Simulation summary

Calculations on the (100) surface of V7W2Mo2 [C2/m] (16.2 Å film) with HSE03 yield a density of electronic states g(E) within roughly 0.2 eV on either side of the Fermi level of 0.839 states/eV per atom.

With DFT-PBEsol, we obtain for Co substituting for Pd (site 2 of 2) in VPd3Au12 [P4/mmm] (1 in 6) a substitution energy E_sub of 1.5 eV.

Calculations on the Co_Ni⁰ defect in Al₄Ni₂CoIr [R3̄m] (32-atom cell, from the pure elements) with DFT-PBEsol yield a formation energy of 0.0 eV.

Calculations on the W_Zr defect (8-fold site) in MnZr₅Sb₃ [P6₃/mcm] (1 in 20) with MACE-MPA-0 (machine-learned potential) yield a substitution energy E_sub of 2.2 eV.

Calculations on In₇As₂Sb₅ [C2/m] with DFT-PBEsol (remark: doubtful: it relaxed to a cell whose proportions differ from the given one's by over 8%) yield a density of electronic states g(E) within roughly 0.4 eV on either side of the Fermi level of 0.522 states/eV per atom.

Calculations on Pb substituting for Si in In2Si2O7 [Fd-3m] (1 in 8) with DFT (r2SCAN) yield a calculated max. energy gap near EF of 2.152 eV and a calculated E_LUMO − E_HOMO of 2.152 eV.

With MS1, we obtain for the Ga_Zn defect in ZnSr₄ [I4/mmm] (1 in 5) (remark: doubtful: it includes the strain energy of another functional's geometry) a substitution energy E_sub of -0.5 eV.

Calculations on the Gd_La defect in Ni₉La₂Si [Cmmm] (1 in 6) with DFT-PBEsol yield a substitution energy E_sub of -0.3 eV.

Calculations on the (010) surface of ordered Cd₀.₅Zn₀.₅O [Cmc2₁] (6.3 Å film) with HSE06+BSE yield a binding energy of the first direct exciton of 0.617 eV and an excitation energy of the lowest-lying bright excitonic state of 1.030 eV.

Calculations on a neutral Ge vacancy (site 1 of 6) in Sn4Ge3 [P1] (28-atom cell, Sn-rich) with DFT (LDA) (remark: doubtful: a label or description may not fit the structure that was computed) yield a formation energy of 1.5 eV.

Calculations on the v_Ga⁰ defect (site 2 of 3) in Ga₄Au₃PdBa₂ [P4̄m2] (30-atom cell, from the pure elements) with hybrid DFT (HSE06) (remark: doubtful: it includes the strain energy of another functional's geometry) yield a formation energy of 1.0 eV.

With DFT-PBEsol, we obtain for the (111) surface of cesium hexabromouranate(IV) [Fm3̄m] (12.7 Å film) (remark: doubtful) a work function Φ of 4.1 eV.